Compound  Case  Theory  Remark  Result
*CH3O → *CH3 + *O over W(110)  -  harmonic transition-state theory on r²SCAN+rVV10//rev-vdW-DF2  the same calculation in rev-vdW-DF2 missed its lab check on barriers  log10 of the forward rate constant in s⁻¹ (200 °C) 1.5; log10 of the forward rate constant in s⁻¹ (300 °C) 3.6; log10 of the forward rate constant in s⁻¹ (400 °C) 5.2; log10 of the backward rate constant in s⁻¹ (300 °C, per site at unit coverages) -13.5
the reaction MoO2I* → MoOI* + O* on Mo(110)  -  harmonic transition-state theory on rev-vdW-DF2  this method missed its lab check on barriers; a bond is so stretched that an adsorbate may be little more than its pieces; the saddle has no imaginary mode on a rigid slab; an earlier saddle may be higher  log10 of the forward rate constant in s⁻¹ (200 °C) 9.7; log10 of the forward rate constant in s⁻¹ (300 °C) 10.2; log10 of the forward rate constant in s⁻¹ (400 °C) 10.6
formation of NH2* and HCl* from NH3* and Cl* on Al-terminated γ-TiAl(110)  -  harmonic transition-state theory on r²SCAN+rVV10//rev-vdW-DF2  the same calculation in rev-vdW-DF2 missed its lab check on barriers; a lower minimum lies just before the saddle; the slab's lower magnetic state isn't used  log10 of the forward rate constant in s⁻¹ (200 °C, per site at unit coverages) -3.0; log10 of the forward rate constant in s⁻¹ (300 °C, per site at unit coverages) -0.3; log10 of the forward rate constant in s⁻¹ (400 °C, per site at unit coverages) 1.5
reaction star-C4* → CCC* + C* on Al/Ir-terminated IrAl(110)  star-C4: three bare carbon atoms around a fourth  harmonic transition-state theory on rev-vdW-DF2  this method missed its lab check on barriers  log10 of the forward rate constant in s⁻¹ (200 °C) 5.6; log10 of the forward rate constant in s⁻¹ (300 °C) 7.0; log10 of the forward rate constant in s⁻¹ (400 °C) 7.9; log10 of the backward rate constant in s⁻¹ (300 °C, per site at unit coverages) 0.4
surface reaction CH2NH2_ads → CH2_ads + NH2_ads on C54 TiSi2(111), Si termination  -  harmonic transition-state theory on r²SCAN+rVV10//rev-vdW-DF2  the same calculation in rev-vdW-DF2 missed its lab check on barriers  log10 of the forward rate constant in s⁻¹ (200 °C) 0.8; log10 of the forward rate constant in s⁻¹ (300 °C) 3.0; log10 of the forward rate constant in s⁻¹ (400 °C) 4.6; log10 of the backward rate constant in s⁻¹ (300 °C, per site at unit coverages) -3.3
the reaction Al(Me-amd)Cl2* → AlCl2* + Me-amd* on Al-terminated θ-CuAl2(001)  Me-amd: N,N'-dimethylacetamidinate  harmonic transition-state theory on optB88-vdW//rev-vdW-DF2  the same calculation in rev-vdW-DF2 missed its lab check on barriers  log10 of the forward rate constant in s⁻¹ (200 °C) 8.2; log10 of the forward rate constant in s⁻¹ (300 °C) 9.3; log10 of the forward rate constant in s⁻¹ (400 °C) 10.0; log10 of the backward rate constant in s⁻¹ (300 °C, per site at unit coverages) 8.9; log10 of the reaction probability per collision from the gas (300 °C) 0.0
surface reaction SiN(CH3)2* → N(CH3)2* + Si* on the Si-terminated CoSi2(111) surface  -  harmonic transition-state theory on r²SCAN+rVV10//rev-vdW-DF2  the same calculation in rev-vdW-DF2 missed its lab check on barriers; the saddle has no imaginary mode on a rigid slab  log10 of the forward rate constant in s⁻¹ (200 °C) 5.6; log10 of the forward rate constant in s⁻¹ (300 °C) 6.8; log10 of the forward rate constant in s⁻¹ (400 °C) 7.7; log10 of the backward rate constant in s⁻¹ (300 °C, per site at unit coverages) 9.2
elementary step Ru(CH3C(CH)C(CH2)CH3)(CO)3* → Ru(CO)3* + CH3C(CH)C(CH2)CH3* over the Ru(10-11) slab  -  harmonic transition-state theory on r²SCAN+rVV10//rev-vdW-DF2  the same calculation in rev-vdW-DF2 missed its lab check on barriers  log10 of the forward rate constant in s⁻¹ (200 °C) 10.3; log10 of the forward rate constant in s⁻¹ (300 °C) 10.5; log10 of the forward rate constant in s⁻¹ (400 °C) 10.7
the reaction C2H2* + O* → CHC* + OH* on Pt(111)  -  harmonic transition-state theory on r²SCAN+rVV10//rev-vdW-DF2  the same calculation in rev-vdW-DF2 missed its lab check on barriers  log10 of the forward rate constant in s⁻¹ (200 °C, per site at unit coverages) -2.2; log10 of the forward rate constant in s⁻¹ (300 °C, per site at unit coverages) 0.5; log10 of the forward rate constant in s⁻¹ (400 °C, per site at unit coverages) 2.4; log10 of the backward rate constant in s⁻¹ (300 °C, per site at unit coverages) 5.2
reaction CH3(a) → CH2(a) + H(a) on δ-Ni2Si(100), Ni termination, b < a < c axis convention  -  harmonic transition-state theory on optB88-vdW//rev-vdW-DF2  the same calculation in rev-vdW-DF2 missed its lab check on barriers; the saddle has no imaginary mode on a rigid slab  log10 of the forward rate constant in s⁻¹ (200 °C) 6.4; log10 of the forward rate constant in s⁻¹ (300 °C) 7.6; log10 of the forward rate constant in s⁻¹ (400 °C) 8.5; log10 of the backward rate constant in s⁻¹ (300 °C, per site at unit coverages) 10.9
reaction Al(CH3CH(CH2)CH3)3Cl* + ScCp2* → Sc(CH3CH(CH2)CH3)Cp2* + Al(CH3CH(CH2)CH3)2Cl* on Al/Sc-terminated Al3Sc(111)  -  harmonic transition-state theory on optB88-vdW//rev-vdW-DF2  the same calculation in rev-vdW-DF2 missed its lab check on barriers  log10 of the forward rate constant in s⁻¹ (200 °C, per site at unit coverages) -3.0; log10 of the forward rate constant in s⁻¹ (300 °C, per site at unit coverages) -0.5; log10 of the forward rate constant in s⁻¹ (400 °C, per site at unit coverages) 1.4
decomposition of adsorbed COH to adsorbed OH and adsorbed atomic carbon over the Mo/N-terminated (001) surface of β-Mo2N  -  harmonic transition-state theory on r²SCAN+rVV10//rev-vdW-DF2  the same calculation in rev-vdW-DF2 missed its lab check on barriers  log10 of the forward rate constant in s⁻¹ (200 °C) 12.3; log10 of the forward rate constant in s⁻¹ (300 °C) 12.4; log10 of the forward rate constant in s⁻¹ (400 °C) 12.5; log10 of the backward rate constant in s⁻¹ (300 °C, per site at unit coverages) -0.9
*CF3C(O)O → *CF2C(O)O + *F over Cu(111)  -  harmonic transition-state theory on rev-vdW-DF2  this method missed its lab check on barriers  log10 of the forward rate constant in s⁻¹ (200 °C) -0.6; log10 of the forward rate constant in s⁻¹ (300 °C) 1.8; log10 of the forward rate constant in s⁻¹ (400 °C) 3.5; log10 of the backward rate constant in s⁻¹ (300 °C, per site at unit coverages) 8.2
P2* → 2 P* on Ni/Si-terminated NiSi(111)  -  harmonic transition-state theory on RPBE//rev-vdW-DF2  -  log10 of the forward rate constant in s⁻¹ (200 °C) 6.6; log10 of the forward rate constant in s⁻¹ (300 °C) 7.7; log10 of the forward rate constant in s⁻¹ (400 °C) 8.4; log10 of the backward rate constant in s⁻¹ (300 °C, per site at unit coverages) 2.4
the reaction AlH3(N(CH3)3)* → AlH2(N(CH3)3)* + H* on Al-terminated RuAl(100) precovered with 2.5 acac per nm²  1.61 nm² cell, acac: acetylacetonate  harmonic transition-state theory on rev-vdW-DF2  this method missed its lab check on clean surfaces' barriers; may be too fast, as any rise to the separated fragments isn't counted  log10 of the forward rate constant in s⁻¹ (200 °C) 2.9; log10 of the forward rate constant in s⁻¹ (300 °C) 4.7; log10 of the forward rate constant in s⁻¹ (400 °C) 6.0; log10 of the reaction probability per collision from the gas (300 °C, if the layer doesn't block it) -0.1
the reaction MoBr* → Mo* + Br* on Si-terminated Mo5Si3(110)  -  harmonic transition-state theory on rev-vdW-DF2  this method missed its lab check on barriers; the barrier may be too low, as DFT didn't follow the whole path  log10 of the forward rate constant in s⁻¹ (200 °C) -1.3; log10 of the forward rate constant in s⁻¹ (300 °C) 1.2; log10 of the forward rate constant in s⁻¹ (400 °C) 2.9; log10 of the backward rate constant in s⁻¹ (300 °C, per site at unit coverages) 5.5